Simulation summary

compound & functional & remark & result \\
\hline
AlN(11$\bar{2}$0)/Si$_{3}$Ge(112) [diamond structure (110)] & r2SCAN+rVV10 & - & work of separation (WoS) 2.07 J m-2; shortest interfacial contact distance 1.80 Å; interfacial dipole energy -1.27 eV \\
Fe(100)/KZnF$_{3}$(100) interface & r2SCAN+rVV10 with HSE06 band edges & this method failed a lab check: a barrier's change between two metals on one substrate & n-type barrier height 1.94 eV; p-type barrier height 4.44 eV \\
GeS(100) with a KCl(100) overlayer & r2SCAN+rVV10 with HSE06 band edges & - & E$_{v}$(KCl) - E$_{v}$(GeS) -2.45 eV; E$_{c}$(KCl) - E$_{c}$(GeS) 2.45 eV \\
Si0.78125Ge0.21875/Si0.90625Ge0.09375 on Si(001) & HSE06 with spin–orbit coupling & - & E$_{c}$(Si$_{0.90625}$Ge$_{0.09375}$) - E$_{c}$(Si$_{0.78125}$Ge$_{0.21875}$) -0.0399 eV; E$_{v}$(Si$_{0.78125}$Ge$_{0.21875}$) - E$_{v}$(Si$_{0.90625}$Ge$_{0.09375}$) 0.130 eV; computed energy gap of Si$_{0.78125}$Ge$_{0.21875}$ 0.956 eV; computed energy gap of Si$_{0.90625}$Ge$_{0.09375}$ 1.05 eV \\